DFT results

1. GeAsSe [Pnna, orthorhombic], chlorine dopant on a selenium site: hybrid DFT (HSE06) r$_{min}$(Cl–Ge), charge state q = +1 2.33 Å, displacement of Cl from the lattice site in charge state +1 0.28 Å, r$_{min}$(Cl–Ge), charge state q = 0 2.28 Å, displacement of Cl from the lattice site in charge state 0 0.47 Å, r$_{min}$(Cl–Ge), charge state q = -1 2.19 Å, displacement of Cl from the lattice site in charge state -1 0.15 Å
2. alpha-germanium(II) selenide [Pnma, orthorhombic], chlorine dopant on a selenium site: r2SCAN+rVV10 r$_{min}$(Cl–Ge), charge state q = +1 2.50 Å, displacement of Cl from the lattice site in charge state +1 0.23 Å, r$_{min}$(Cl–Ge), charge state q = -1 2.38 Å, displacement of Cl from the lattice site in charge state -1 0.19 Å
3. α-quartz germanium(IV) oxide [P3$_{1}$21, trigonal], chlorine dopant on an oxygen site: DD-RSH-CAM r$_{min}$(Cl–Ge), charge state q = +1 2.10 Å, displacement of Cl from the lattice site in charge state +1 0.38 Å, r$_{min}$(Cl–Ge), charge state q = -1 2.32 Å, displacement of Cl from the lattice site in charge state -1 1.56 Å